In₇Sn₂ in #162, Si_{Sn} defect, 1 in every 6 substituted; GGA-PBEsol (remark: doubtful); substitution energy E_sub 0.98 eV